DFT results

Q: What does r2SCAN+rVV10 give for B3-type Al<sub>0.75</sub>Sc<sub>0.25</sub>N:Hf with cation-site occupancies of 6.25% Hf and 2.08% compensating vacancies (zero stress, one Al<sub>32</sub>Sc<sub>12</sub>Hf<sub>3</sub>N<sub>48</sub> special quasirandom structure (SQS))?
A: The effective coordination number of nitrogen is 3.8 and the mean N bond length is 1.946 Å.

Q: What does PBEsol on r2SCAN geometries give for Si_Ru in a-Ru<sub>70</sub>Ta<sub>30</sub> (sample mean, one value per site) (remark: not checked against measurements; a learned potential made the glass; sites were chosen for an easy hop of the host's atom)?
A: The binding energy to a neighboring Ru vacancy (positive = attractive) is 0.14 eV and the vacancy-mediated migration barrier into an adjacent Ru vacancy is 0.33 eV.

Task: estimate the r2SCAN+rVV10 result for wurtzite-structure AlN alloyed with Y at 8.33% cation-site occupancy, Y atoms filling entire columns along c (fully relaxed Al<sub>44</sub>Y<sub>4</sub>N<sub>48</sub> supercell).
Answer: mean BEC of Al perpendicular to c 2.56 e, mean Z*<sub>33</sub> of Al (3 ∥ c) 2.65 e, mean BEC of Y perpendicular to c 3.31 e, mean Z*<sub>33</sub> of Y (3 ∥ c) 3.52 e, mean BEC of N perpendicular to c -2.62 e and mean Z*<sub>33</sub> of N (3 ∥ c) -2.72 e

Task: estimate the CCSD(T)//ωB97X-D3(BJ) result for the gas-phase dissociation GaH3(NHMe2) → GaH3 + HNMe2 (remark: not checked against measurements).
Answer: bond dissociation energy (BDE) at 0 K 1.11 eV

Q: What does r2SCAN give for an O atom (bonded to 3 In and 1 Zn at 2.11 to 2.23 Å) in amorphous In-Ga-Zn oxide (In:Ga:Zn = 3:1:2) (defect-free, quenched sample 3) (remark: such values missed their lab check; a learned potential made the glass)?
A: The electric quadrupole coupling constant C_Q of the O-17 nucleus is 2.50 MHz and the quadrupole asymmetry parameter η is 0.80.

Q: What does r2SCAN+rVV10 give for h-BN-like bulk Al<sub>0.67</sub>Sc<sub>0.33</sub>N (layers kept flat) with 18.8% of the cations replaced by Mg and 6.25% of the N atoms removed for charge compensation (zero stress, one Al<sub>23</sub>Sc<sub>16</sub>Mg<sub>9</sub>N<sub>45</sub> special quasirandom structure (SQS))?
A: The mean net Bader charge of Al is 2.49 e, the mean net Bader charge of Sc is 1.87 e, the mean net Bader charge of Mg is 1.68 e and the mean net Bader charge of N is -2.27 e.

Q: What does r2SCAN-D4//ωB97X-D3(BJ) give for the gas-phase dissociative electron attachment e⁻ + Sr(allyl)2 → Sr(allyl)⁻ + allyl (remark: not checked against measurements)?
A: The reaction threshold energy from thermochemistry at 0 K is 1.58 eV.

Task: estimate the a collision-limit estimate on CCSD(T)//PBE0-D3(BJ) result for the gas-phase reaction BMe2(NEt2) → BMe2 + NEt2 (remark: not checked against measurements).
Answer: common logarithm of an upper bound on the high-pressure-limit rate constant in s⁻¹ at 200 °C -36.8, common logarithm of an upper bound on the high-pressure-limit rate constant in s⁻¹ at 300 °C -26.8 and common logarithm of an upper bound on the high-pressure-limit rate constant in s⁻¹ at 400 °C -19.8